First-principles data

| Formula | Case | Method | Remark | Result |
|---|---|---|---|---|
| bare Ru(0001) | reaction CoCp(CO)2 → C7H4CoO2* + H* (by C-H scission; CoCp(CO)2 = dicarbonyl(cyclopentadienyl)cobalt), 1.01 nm² cell | r2SCAN+rVV10 | not checked against measurements | reaction energy (from the separated reactants to the adsorbed products) -3.81 eV |
| clean (110) facet of Mo | reaction Si(nPr)(OMe)3 → Si(nPr)(OMe)2* + OMe* (Si(nPr)(OMe)3 = trimethoxy(propyl)silane), 1.12 nm² cell | optB88-vdW//r2SCAN+rVV10 | not checked against measurements | reaction energy (from the separated reactants to the adsorbed products, with the surface annealed) -2.78 eV |